At the r2SCAN level, wolfram in Im-3m (stretched along [110], otherwise unconstrained) shows a distance between the W-W neighbours that the load stretches most (at 12.5% tensile strain) of 2.956 Å, a distance between the W-W neighbours that the load stretches most (at 15% tensile strain) of 2.999 Å, a distance between the W-W neighbours that the load stretches most (at 17.5% tensile strain) of 3.044 Å and a distance between the W-W neighbours that the load stretches most (at 20% tensile strain) of 3.089 Å.